We ran r2SCAN meta-GGA on MgPt6Cu (Fm-3m) and found that its abs. cross section per particle volume (small sphere in water, 400–700 nm) is 15 μm²/μm³ and its abs. cross section per particle volume (small sphere in water, 700–1350 nm) is 2.6 μm²/μm³.

When rhombohedral InTi3Se6 (#148) is calculated with r2SCAN+rVV10, the abs. cross section per particle volume (small sphere in water, 400–700 nm) is 14 μm²/μm³ and the abs. cross section per particle volume (small sphere in water, 700–1350 nm) is 6.6 μm²/μm³.

When tetragonal CaInSn2 (#123) is calculated with r2SCAN meta-GGA, the abs. cross section per particle volume (small sphere in water, 400–700 nm) is 11 μm²/μm³ and the abs. cross section per particle volume (small sphere in water, 700–1350 nm) is 2.3 μm²/μm³.

When tetragonal LaPtBi2 (#129) is calculated with r2SCAN+rVV10, the abs. cross section per particle volume (small sphere in water, 400–700 nm) is 19 μm²/μm³ and the abs. cross section per particle volume (small sphere in water, 700–1350 nm) is 6.3 μm²/μm³.

We ran r2SCAN meta-GGA on MnP-type PtGe (Pnma) and found that its abs. cross section per particle volume (small sphere in water, 400–700 nm) is 11 μm²/μm³ and its abs. cross section per particle volume (small sphere in water, 700–1350 nm) is 5.9 μm²/μm³.

We ran r2SCAN+rVV10 on orthorhombic Ca3Sb4 (#63) and found that its abs. cross section per particle volume (small sphere in water, 400–700 nm) is 14 μm²/μm³ and its abs. cross section per particle volume (small sphere in water, 700–1350 nm) is 5.5 μm²/μm³.

When rhombohedral Sb4Te2Se (#166) is calculated with r2SCAN+rVV10, the abs. cross section per particle volume (small sphere in water, 400–700 nm) is 7.1 μm²/μm³ and the abs. cross section per particle volume (small sphere in water, 700–1350 nm) is 1.7 μm²/μm³.

When tetragonal SrNiSi3 (#107) is calculated with r2SCAN meta-GGA, the abs. cross section per particle volume (small sphere in water, 400–700 nm) is 13 μm²/μm³ and the abs. cross section per particle volume (small sphere in water, 700–1350 nm) is 5.8 μm²/μm³.

We ran r2SCAN meta-GGA on Y3AuGa3Ge2 (P-62m) and found that its abs. cross section per particle volume (small sphere in water, 400–700 nm) is 11 μm²/μm³ and its abs. cross section per particle volume (small sphere in water, 700–1350 nm) is 4.9 μm²/μm³.

When tetragonal Co2MoSi (#123) is calculated with r2SCAN meta-GGA, the abs. cross section per particle volume (small sphere in water, 400–700 nm) is 9.1 μm²/μm³ and the abs. cross section per particle volume (small sphere in water, 700–1350 nm) is 5.1 μm²/μm³.

When YSc2SiC (P4/mmm) is calculated with r2SCAN meta-GGA, the abs. cross section per particle volume (small sphere in water, 400–700 nm) is 12 μm²/μm³ and the abs. cross section per particle volume (small sphere in water, 700–1350 nm) is 4.7 μm²/μm³.

We ran r2SCAN meta-GGA on LaAs2P3 (P21/m) and found that its abs. cross section per particle volume (small sphere in water, 400–700 nm) is 6.8 μm²/μm³ and its abs. cross section per particle volume (small sphere in water, 700–1350 nm) is 1.2 μm²/μm³.

When orthorhombic MgRh6Ga5 (#71) is calculated with r2SCAN meta-GGA, the abs. cross section per particle volume (small sphere in water, 400–700 nm) is 15 μm²/μm³ and the abs. cross section per particle volume (small sphere in water, 700–1350 nm) is 6.3 μm²/μm³.

When tetragonal CsV2OS2 (#123) is calculated with r2SCAN meta-GGA, the abs. cross section per particle volume (small sphere in water, 400–700 nm) is 6.5 μm²/μm³ and the abs. cross section per particle volume (small sphere in water, 700–1350 nm) is 0.36 μm²/μm³.

We ran r2SCAN meta-GGA on tetragonal Ta2CuAu (#99) and found that its abs. cross section per particle volume (small sphere in water, 400–700 nm) is 14 μm²/μm³ and its abs. cross section per particle volume (small sphere in water, 700–1350 nm) is 5.2 μm²/μm³.

We ran r2SCAN meta-GGA on tetragonal SrScZrPt2 (#119) and found that its abs. cross section per particle volume (small sphere in water, 400–700 nm) is 19 μm²/μm³ and its abs. cross section per particle volume (small sphere in water, 700–1350 nm) is 8.5 μm²/μm³.

We ran r2SCAN meta-GGA on monoclinic Sr2Pt2Zn (#15) and found that its abs. cross section per particle volume (small sphere in water, 400–700 nm) is 22 μm²/μm³ and its abs. cross section per particle volume (small sphere in water, 700–1350 nm) is 7.2 μm²/μm³.

When monoclinic Pd4CuBi (#12) is calculated with r2SCAN meta-GGA, the abs. cross section per particle volume (small sphere in water, 400–700 nm) is 19 μm²/μm³ and the abs. cross section per particle volume (small sphere in water, 700–1350 nm) is 4.6 μm²/μm³.

When trigonal AgPd2Te3 (#164) is calculated with r2SCAN meta-GGA, the abs. cross section per particle volume (small sphere in water, 400–700 nm) is 17 μm²/μm³ and the abs. cross section per particle volume (small sphere in water, 700–1350 nm) is 3.3 μm²/μm³.

We ran r2SCAN meta-GGA on tetragonal IrGa5 (#140) and found that its abs. cross section per particle volume (small sphere in water, 400–700 nm) is 7.2 μm²/μm³ and its abs. cross section per particle volume (small sphere in water, 700–1350 nm) is 4.6 μm²/μm³.

When tetragonal La4Ni2Ru (#122) is calculated with r2SCAN meta-GGA, the abs. cross section per particle volume (small sphere in water, 400–700 nm) is 13 μm²/μm³ and the abs. cross section per particle volume (small sphere in water, 700–1350 nm) is 3.9 μm²/μm³.

When tetragonal La2NiPt3Si4 (#115) is calculated with r2SCAN meta-GGA, the abs. cross section per particle volume (small sphere in water, 400–700 nm) is 19 μm²/μm³ and the abs. cross section per particle volume (small sphere in water, 700–1350 nm) is 7.7 μm²/μm³.

We ran r2SCAN meta-GGA on orthorhombic CaLaCu10 (#47) and found that its abs. cross section per particle volume (small sphere in water, 400–700 nm) is 25 μm²/μm³ and its abs. cross section per particle volume (small sphere in water, 700–1350 nm) is 3.6 μm²/μm³.

We ran r2SCAN meta-GGA on hexagonal HfRuC (#189) and found that its abs. cross section per particle volume (small sphere in water, 400–700 nm) is 8.5 μm²/μm³ and its abs. cross section per particle volume (small sphere in water, 700–1350 nm) is 4.9 μm²/μm³.